| Compound | Symmetry | System | Method | Remark | Result |
|---|---|---|---|---|---|
| BaZn2Si2 | No. 139 | - | DFT-PBEsol | - | density of states within about 0.2 eV of the Fermi energy 0.189 states/eV per atom |
| Ni2SiO4 | Fd-3m | - | DFT-HSE06 | - | calculated band gap 4.62 eV |
| InGa4Al2As7 | R3m | neutral As vacancy (site 3 of 7), 42-atom cell, from the pure elements | DFT-r2SCAN | - | E_form 4.50 eV |
| A-site-ordered perovskite YMn3Al4O12 | - | Cd replacing Mn (Cd_Mn), 1 in every 6 substituted | DFT-HSE06 | not the ground state | largest single-site spin moment (m_max) 3.842 μB |